Calculated properties

| compound | symmetry | method | average volume per atom [Å3/atom] |
|---|---|---|---|
| Mg₂Pt₃As | R3̄m, #166 | MS-PBEl | 16.6 |